Gd1 Lu1 O3 (space group P-3m1, No. 164), 2 + 2 superlattice by GGA-PBEsol (remark: doubtful) => electron effective mass 7.13 electron masses
Hf1 O4 Zr1 (space group Pm, No. 6), 1 + 1 superlattice by HSE => electron effective mass 1.11 electron masses
Hg2 Mg1 Se4 Te2 Zn3 (space group Cm, No. 8) by r²SCAN => electron effective mass 0.09 electron masses
Ba1 O3 Sb1 (space group C2/m, No. 12) by r²SCAN (remark: doubtful) => electron effective mass 0.27 electron masses
LaLuV2O8 (space group I-4m2), 1 + 1 superlattice by WC => electron effective mass 1.10 electron masses
Mg2 O6 Ti1 Zr1 (space group R3, No. 146), 2 + 2 superlattice by r²SCAN => electron effective mass 4.72 electron masses
Al1 O3 Sc1 (space group Pm-3m, No. 221) by GGA-PBEsol => electron effective mass 0.59 electron masses
Bi1 Nb1 O4 (space group Cmc2_1, No. 36) by r²SCAN => electron effective mass 0.90 electron masses
Sr3MgSe4 (space group P4/mmm) by r²SCAN (remark: doubtful: the result may have an error that comes from the set-up or the analysis) => electron effective mass 0.31 electron masses
Ag2 S1 Si1 Te2 (space group Cmc2_1, No. 36) by r²SCAN => electron effective mass 0.17 electron masses
Ba1 S1 Se1 Sr2 Te1 (space group P1, No. 1), 1 + 1 superlattice by r²SCAN (remark: doubtful) => electron effective mass 0.41 electron masses
zinc-blende GeC (space group F-43m, No. 216) by r²SCAN => electron effective mass 0.32 electron masses
As2 In2 K1 Na1 (space group Cm, No. 8), 1 + 1 superlattice by GGA-PBEsol (remark: doubtful: the gap is so narrow that the bands may be inverted) => electron effective mass 0.12 electron masses
Ba2 Mg1 S2 Se2 Sr1 (space group Pm, No. 6), 3 + 3 superlattice by HSE => electron effective mass 0.44 electron masses
In1 O3 Sc1 (space group R3c, No. 161) by r²SCAN => electron effective mass 0.40 electron masses
Rb1 S1 Sc1 Se1 (space group Pm, No. 6), 1 + 1 superlattice by GGA-PBEsol => electron effective mass 0.69 electron masses